Computed values

formula & space group & case & method & remark & result \\
\hline
a 4-layer stack of GaSe in AbbA BccB CbbC AccA stacking & - & sites lettered from the bottom, anions in capitals & DFT (LDA) & not checked against measurements & average electrostatic potential at the atoms of layer 2 relative to those of layer 1 (layers numbered from the bottom) -22.4 mV; average electrostatic potential at the atoms of layer 3 relative to those of layer 2 (layers numbered from the bottom) 0.0 mV; average electrostatic potential at the atoms of layer 4 relative to those of layer 3 (layers numbered from the bottom) 22.4 mV \\
isolated Ge adatom on Ti(0001) & - & - & RPBE & not checked against measurements & ΔE_ads from the free atom (negative = exothermic) -4.248 eV \\
Cd_B–V_N complex in free-standing monolayer h-BN & - & - & r²SCAN+rVV10 & the electrons may not be bound; such values missed their lab check & transition level ε(2-/1-) measured from the VBM 6.00 eV; (-1/-2) charge transition level relative to the vacuum level -0.04 eV \\
magnesium zinc oxide (MgZnO₂) & Pmc2₁ & Mg-site Re (ReMg), ordered alloy & DFT-HSE06 & - & shortest Re–O separation, defect charge +4 1.78 Å; off-center displacement of Re (charge state +4) 0.29 Å; shortest Re–O separation, defect charge +3 1.83 Å; off-center displacement of Re (charge state +3) 0.35 Å; shortest Re–O separation, defect charge +2 1.85 Å; off-center displacement of Re (charge state +2) 0.38 Å \\
amorphous form of Ga₂O₃ & - & O atom (of a hydroxyl; neighbours Ga at 1.88 Å (which has 4 O), Ga at 1.96 Å (5 O); H at 0.982 Å; 0.98 Å from the defect) at interstitial H (charge +1; as a hydroxyl; nearest metals Ga at 2.5 Å, Ga at 2.5 Å, Ga at 2.7 Å, Ga at 2.9 Å and Ga at 3.1 Å) & LAK ΔSCF on r²SCAN geometries & a learned potential made the glass; without the cell's charged background, about 0.2 eV higher per unit of positive charge & XPS chemical shift ΔEb of the O 1s level relative to its mean in the defect-free film 1.72 eV \\
reaction C2* → 2 C* on Al/Co-terminated CoAl(110) precovered with 14.3 Al per nm² & - & A = 0.91 nm² & harmonic transition-state theory on r²SCAN+rVV10//rev-vdW-DF2 & the same calculation in rev-vdW-DF2 missed its lab check on clean surfaces' barriers; the surface itself rearranges; the barrier may be too high, as the path starts above the reactants' lowest state; the slab's lower magnetic state isn't used & log10 of the backward rate constant in site⁻¹ s⁻¹ at 300 °C and unit coverages -2.4 \\
near-interface Zn_Al in an a-Al₂O₃/a-InGaZnO₄ stack & - & a-Al₂O₃ side, 0.9 Å from interface 1, site with 4 O nearest neighbors & HISS & one site in one model; a metastable level in HSE06; includes a wider rearrangement of the stack; not converged with the cell's size; the same calculation in HSE06 missed its lab check & thermodynamic charge-state transition energy (0/-1) measured from the valence band top of amorphous InGaZnO₄ 1.21 eV \\
gaseous MoCl2(NCMe)2 & - & name: bis(acetonitrile)dichloromolybdenum & PBE0-D3(BJ)//ωB97X-D3(BJ) & not checked against measurements; the ion may have a lower form & AEA (anion rearranges) 1.89 eV \\